{"formula": "TiW₇", "sg": "P4̄m2", "case": "zirconium on the titanium site (ZrTi), 1 in 4", "xc": "r2SCAN", "density of states within about 0.4 eV of the Fermi energy [states/eV per atom]": 0.617}
{"formula": "Ca₂InBi₅", "sg": "I4/mmm", "case": "neutral calcium on the indium site (CaIn), 32-atom cell", "xc": "HSE06", "density of states within about 0.4 eV of the Fermi energy [states/eV per atom]": 0.448}
{"formula": "Sc₃NiC₄", "sg": "Immm", "xc": "r²SCAN+rVV10+SOC", "density of states within about 0.4 eV of the Fermi energy [states/eV per atom]": 0.276}
{"formula": "Ti3Ru2Cu", "sg": "P4/mmm", "case": "neutral Cu-on-Ti antisite (next to 8 Ru), 24-atom cell", "xc": "PBEsol", "density of states within about 0.4 eV of the Fermi energy [states/eV per atom]": 0.741}
{"formula": "anti-ThCr2Si2-type La₂BiO₂", "case": "rhenium on the bismuth site (ReBi), 1 in 5", "xc": "PBEsol", "density of states within about 0.4 eV of the Fermi energy [states/eV per atom]": 0.258, "spin polarization near the Fermi level [%]": -37.69, "total spin moment m_s of the cell [μ_B]": 2.97, "largest local magnetic moment (spin contribution) [μ_B]": 2.175}
{"formula": "rock salt InTe", "case": "copper on the indium site (CuIn), 1 in 16", "xc": "r²SCAN+SOC", "density of states within about 0.4 eV of the Fermi energy [states/eV per atom]": 0.395}
{"formula": "Ti₅Se₄", "sg": "I4/m", "xc": "r²SCAN+SOC", "density of states within about 0.4 eV of the Fermi energy [states/eV per atom]": 0.745}
{"formula": "TiNb₂WAl₁₂", "sg": "Cmm2", "case": "neutral aluminum vacancy (VAl) (next to 8 Al, 3 Nb and 1 W), 48-atom cell", "xc": "LDA", "density of states within about 0.4 eV of the Fermi energy [states/eV per atom]": 0.291}
{"formula": "Pd2CuSn", "sg": "P4/mmm", "case": "neutral Cu vacancy, 32-atom cell", "xc": "r2SCAN", "density of states within about 0.4 eV of the Fermi energy [states/eV per atom]": 0.358}
{"formula": "CdI2-type ZrTe₂", "xc": "HISS", "density of states within about 0.4 eV of the Fermi energy [states/eV per atom]": 0.120}
{"formula": "Ba2Ag3ZnAl4", "sg": "P-4m2", "xc": "HSE12s", "density of states within about 0.4 eV of the Fermi energy [states/eV per atom]": 0.522}
{"formula": "Y₄GeBi₂Te", "sg": "P2/m", "case": "neutral bismuth on the germanium site (BiGe), 32-atom cell", "xc": "r2SCAN", "density of states within about 0.4 eV of the Fermi energy [states/eV per atom]": 0.180}
{"formula": "Sr₄CaB₃PN₅", "sg": "Pm", "case": "middle pair", "xc": "r2SCAN", "density of states within about 0.4 eV of the Fermi energy [states/eV per atom]": 0.034}
{"formula": "Ca₂Zn₇Cu₅Ge₄", "sg": "Fmm2", "xc": "PBEsol", "density of states within about 0.4 eV of the Fermi energy [states/eV per atom]": 0.283, "max. Γ phonon freq. (computed cell) [cm-1]": 249.6, "mixing energy relative to CaCu₆Ge₂ and CaZn₆Ge₂ in the P4/mmm structure [meV atom⁻¹]": -35.64}
{"formula": "NbVC", "sg": "P3m1", "case": "sulfur on the carbon site (S_C) (next to 6 V), 1 in 12", "xc": "r²SCAN+SOC", "density of states within about 0.4 eV of the Fermi energy [states/eV per atom]": 0.536}
{"formula": "La₂AgZn₄Ge₃", "sg": "C222", "case": "tin on the germanium site (SnGe) (4-fold site), 1 in 9", "xc": "HISS", "density of states within about 0.4 eV of the Fermi energy [states/eV per atom]": 0.190}